DFT results

Task: estimate the r²SCAN result for Pd9 Y1 Zr2 (space group P4/mmm, tetragonal).
Answer: interband ε2 at 0.5 eV 1.7, interband ε2 at 0.75 eV 1.2, interband ε2 at 1 eV 3.9, interband ε2 at 1.25 eV 6.3, interband ε2 at 1.5 eV 14 and interband ε2 at 2 eV 37